Calculated properties

magnesium on Ru sites in the RuAl(110) / Ti-terminated TiN(111) coincidence interface, one impurity atom per 1.64 nm², near-coincidence match of 13:21 surface cells, in-plane rotation 11.3°, misfit accommodated by straining TiN 1.7% and -1.2% | PBEsol (remark: the same calculation in r2SCAN missed its lab check; an idealized interface, with no sites tried inside the TiN; the conductor would break within itself first) | Rice-Wang embrittlement energy per solute atom, signed negative for embrittlers and positive for cohesion enhancers, solute ending up on the RuAl fracture surface: -1.57 eV
gaseous Mn(OH)(acac), name: (acetylacetonato)(hydroxo)manganese | G0W0@ωB97X-D3(BJ)//ωB97X-D3(BJ) (remark: not checked against measurements) | binding energy of occupied level 25, counted from the highest, with levels of like energy grouped: 15.0 eV | binding energy of occupied level 26, counted from the highest, with levels of like energy grouped: 15.3 eV | binding energy of occupied level 27, counted from the highest, with levels of like energy grouped: 15.5 eV | binding energy of occupied level 28, counted from the highest, with levels of like energy grouped: 15.5 eV | binding energy of occupied level 29, counted from the highest, with levels of like energy grouped: 16.4 eV | binding energy of occupied level 30, counted from the highest, with levels of like energy grouped: 16.7 eV
h-BN (P63/mmc), Si on B's site next to a vacancy of B, at the measured lattice, charge -1, spin 1/2, about C1 symmetry, nucleus: N with 2 B at 1.39 Å, 2.61 Å from the atom with the most spin | HSE06 | PAW-sphere p spin population of the atom: 0.185 electrons
AlN, Ti substituting for Al paired with Ca substituting for Al (TiAl–CaAl), lowest formation energy configuration for each q | HSE06 (remark: its two charges lie on unlike sites or axes; not checked against measurements) | (0/-1) CTL above the VBM: 4.20 eV | pressure derivative of the (0/-1) level position above the valence-band maximum: 18 meV/GPa | pressure derivative of the (0/-1) level depth below the conduction-band minimum: 26 meV/GPa
w-AlN:Fe with Fe at 8.33% of cation sites, cell and ions relaxed to zero stress, single Al44Fe4N48 SQS cell | r2SCAN+rVV10 (remark: this method missed its lab check) | thickness coupling coefficient kt²: 6.1 %
amorphous Si4O5N2, one Cl2 molecule, at one cell's bottleneck, in a ring of 7 Si, 3 N and 4 O atoms, centred 2.13 Å from the nearest atom of the undisturbed glass, closest contact Cl to O 2.57 Å | r2SCAN on r2SCAN+rVV10 geometries (remark: not checked against measurements; a learned potential made the glass; for the intact gas, which may also react with the glass) | percolation barrier for permeation through the glass, measured from the free gas: 4.82 eV | diffusion barrier (highest point on the lowest-barrier path through the glass, relative to the lowest-energy site): 4.26 eV
the reaction CHCHCHCHC* → CHCHC* + C2H2* on Si/Ti-terminated C54-TiSi2(131) (axes a < b < c) | rev-vdW-DF2 (remark: not checked against measurements) | energy of reaction with all species adsorbed separately: -0.04 eV
anatase TiO2 (I41/amd, tetragonal), N substituting for O paired with N substituting for O (NO–NO), charge +1, spin 1/2, about Cs symmetry, nucleus: N with 1 N at 1.31 Å and 2 Ti at 1.90 to 1.93 Å, part of the defect, 1.31 Å from the atom with the most spin | HSE06 (remark: this charge is never the stable one) | isotropic ¹⁴N hfcc: 11.3 MHz | ¹⁴N dipolar HFCC A_dip (A∥ = A_iso + 2A_dip): 16.8 MHz | e²Qq/h (¹⁴N): -2.79 MHz | asymmetry parameter of the electric-field-gradient (EFG) tensor: 0.49 | spin-up minus spin-down electron count in the atom's Voronoi cell: 0.325 electrons | integrated s spin density inside the atomic PAW sphere: 0.008 electrons
beta-Si3N4 (P63/m, hexagonal), Ti substituting for Si paired with C substituting for Si (TiSi–CSi), spin state with total moment 0 μB for defect charge 0 and 1 μB for defect charge -1, metastable form of the defect at charge -1 | DD-r2SCAN (remark: such values missed their lab check) | vertical emission energy for radiative electron capture at charge state 0: 2.22 eV | E_abs for electron photoemission to the conduction band from q = -1 (vertical): 3.84 eV | vertical transition energy for radiative hole capture, initial charge state -1: 3.11 eV | vertical optical transition energy for hole ionization at q = 0: 4.73 eV
monoclinic HfO2 (P21/c), In on Hf's site next to a vacancy of O, in its lowest form at each charge | HSEsol (remark: the supercell may bias an open shell's anisotropy; not checked against measurements) | change in formation energy per unit tensile biaxial strain in the (001) plane for charge state +2 with the Fermi level at the valence band maximum: -30 meV/% | slope of defect formation energy vs. tensile strain, uniaxial stress along [100], charge +2, Fermi level at the valence band edge: 12 meV/%
wurtzite AlN with Y on 16.7% of the cation sites, with the dopants filling whole columns along c, stress-free, Al40Y8N48 cell | PBEsol (remark: the same calculation in HSE06 missed its lab check) | computed VBM–CBM gap (counting any defect levels): 3.2 eV
Mo3Al (Pm-3n), dissolved Ta, rich limits set by the pure elements or spontaneous vacancies, ignoring other compounds | RPBE on r2SCAN geometries (remark: the same calculation in r2SCAN missed its lab check; this route is in doubt) | equilibrium activation energy for diffusion by the Mo vacancy mechanism, relative to its most stable site (Mo-rich limit): 6.35 eV | Q (V_Mo mechanism, equilibrium, Al-rich, from the most stable site): 6.04 eV
wurtzite BeO (P63mc), Cl migration by the vacancy mechanism, path: the lowest for long-range travel within one plane, on O's site, paired with a vacancy of O, charge +1 | HSE06 (remark: a rival form or path lies close; not checked against measurements) | ΔP_min, lowest principal value of the transition-state elastic dipole tensor less the orientational average of the ground-state one (P > 0 for expansion): 1.5 eV | ΔP2 (ΔP1 ≤ ΔP2 ≤ ΔP3), principal values of the saddle-point elastic dipole minus the orientation-averaged ground-state dipole, positive = expansive: 5.0 eV | maximum eigenvalue of the elastic dipole difference P_saddle − ⟨Pgs⟩, with ⟨ ⟩ the average over orientations (positive = expansive): 13.7 eV
(Si, Sn)-codoped t-HfO2 (P42/nmc) with dopants on 6.25% and 6.25% of cation sites, respectively, cell and ions relaxed to zero stress, single Hf28Si2Sn2O64 SQS cell | r2SCAN+rVV10 (remark: this method missed its lab check; the tetragonal cell is distorted, and is tetragonal only on average; functionals disagree widely) | tr(ε^S)/3 (static, relative): 31.2 | minimum principal value of the static relative permittivity tensor at fixed strain: 16.6 | middle principal static relative permittivity at fixed strain: 37.1 | maximum principal value of the clamped static dielectric tensor (constant strain): 40.1
a-GaZnO (Ga:Zn = 5:1), O atom (bonded to 3 Ga; 3.35 Å from the defect) at an O vacancy (charge 0; the missing O was bonded to 3 Ga; nearest metals Ga at 1.5 Å, Ga at 1.7 Å, Ga at 2.4 Å, Ga at 3.1 Å and Ga at 3.4 Å) | LAK on r2SCAN geometries (remark: such values missed their lab check; a learned potential made the glass) | ¹⁷O quadrupolar coupling constant C_Q: 5.58 MHz
RuAl (Pm-3m, cubic), Ti_Al-O_i pair, structure type: CsCl, supercell size: 108 sites | RPBE on rescaled r2SCAN geometries (remark: not checked against measurements; only an order of magnitude, with no vibrational entropy) | log₁₀ K_pair at 100 °C (dilute-limit equilibrium ratio of pair concentration to the product of isolated-solute concentrations, all per host atom): 4.2 | log₁₀ K_pair at 400 °C (dilute-limit equilibrium ratio of pair concentration to the product of isolated-solute concentrations, all per host atom): 2.6